Simulation summary

Ba1 Cl8 Ga2 Zr1 in P2/m by r2SCAN+rVV10 → formation enthalpy -1.86 eV per atom
Bi2 F11 Zr1 in Ibam by r²SCAN → formation enthalpy -2.90 eV per atom
In2 Si1 Te6 in C2/c by r2SCAN+rVV10 → formation enthalpy -0.16 eV per atom
KAg2PSe4 in I-42m by r2SCAN+rVV10 → formation enthalpy -0.46 eV per atom
Ge3 La8 S1 Te4 in R-3m by r2SCAN+rVV10 → formation enthalpy -1.68 eV per atom
Ce1 O12 Ta4 in I4/mmm by r²SCAN → formation enthalpy -3.15 eV per atom
Cs2 H3 Li1 in Cmcm by r²SCAN → formation enthalpy -0.31 eV per atom
Pd3 Zr2 in Cmcm by r²SCAN → formation enthalpy -0.74 eV per atom
F6 Na1 Rb1 Ti1 in P312 by r²SCAN → formation enthalpy -3.48 eV per atom
Cs1 O6 Sc1 Se2 in Pnma by r²SCAN → formation enthalpy -1.89 eV per atom
Nb1 V1 W2 in Immm by r²SCAN → formation enthalpy -0.04 eV per atom
F6 Ga1 Rb2 W1 in Fm-3m by r2SCAN+U → formation enthalpy -2.55 eV per atom